Computed values

With EAM (force field), we obtain for rhombohedral Al3 Cu3 Ni1 (space group No. 160) (remark: doubtful: it relaxed to a cell whose proportions differ from the given one's by over 8%) a lowest optical phonon at the zone centre (negative if imaginary) of 39.52 cm⁻¹.
With SevenNet-l3i5 (machine-learned potential), we obtain for MnFeCoPd (space group I-4m2) (remark: not the ground state) a lowest optical phonon at the zone centre (negative if imaginary) of 97.51 cm⁻¹.
Calculations on cubic Al1 Ni1 Ti6 (space group No. 200) with PBEsol yield a lowest optical phonon at the zone centre (negative if imaginary) of 131.8 cm⁻¹.
Calculations on CoNi3GeSi3 (space group Pm) with PET-OMat-S (machine-learned potential) yield a lowest optical phonon at the zone centre (negative if imaginary) of 136.9 cm⁻¹.
With MACE-MPA-0 (machine-learned potential), we obtain for Nb15Cr (space group Cmmm) a lowest optical phonon at the zone centre (negative if imaginary) of 66.99 cm⁻¹.
Calculations on Ni2AgCu4 (space group Imm2) with EAM (force field) yield a lowest optical phonon at the zone centre (negative if imaginary) of 59.39 cm⁻¹.
Calculations on In2Ga3Al2As7 (space group R3m) with PET-OMat-S (machine-learned potential) yield a lowest optical phonon at the zone centre (negative if imaginary) of 28.72 cm⁻¹.
Calculations on tetragonal xenon tetrafluoride (XeF4) (space group No. 87) (at a pressure of 2 GPa) with r2SCAN+D3(BJ) yield a lowest optical phonon at the zone centre (negative if imaginary) of 167.7 cm⁻¹.
Calculations on tetragonal Rh2 Ta1 Ti1 (space group No. 123) with PET-OMat-S (machine-learned potential) yield a lowest optical phonon at the zone centre (negative if imaginary) of -111.6 cm⁻¹.
Calculations on tetragonal Co4 In1 Ni5 (space group No. 123) with MACE-MPA-0 (machine-learned potential) yield a lowest optical phonon at the zone centre (negative if imaginary) of 62.56 cm⁻¹.
Calculations on trigonal Al4 B1 Ga1 P6 (space group No. 156) with PET-OMAD-S (machine-learned potential) yield a lowest optical phonon at the zone centre (negative if imaginary) of 56.09 cm⁻¹.
With PBEsol, we obtain for tetragonal Lu2 Pd3 Si4 Zn1 (space group No. 115) a lowest optical phonon at the zone centre (negative if imaginary) of 68.97 cm⁻¹.
With PET-OMat-S (machine-learned potential), we obtain for tetragonal Co1 Cu1 Ta2 (space group No. 139) a lowest optical phonon at the zone centre (negative if imaginary) of 95.52 cm⁻¹.
With PBEsol, we obtain for tetragonal Ga3 La1 Mg4 (space group No. 123) a lowest optical phonon at the zone centre (negative if imaginary) of 75.42 cm⁻¹.
With EAM (force field), we obtain for trigonal Co4 Ni3 Pd3 (space group No. 156) a lowest optical phonon at the zone centre (negative if imaginary) of 33.42 cm⁻¹.
With PET-OMAD-S (machine-learned potential), we obtain for tetragonal Br4 Cl2 In2 Pd1 (space group No. 139) a lowest optical phonon at the zone centre (negative if imaginary) of -38.24 cm⁻¹.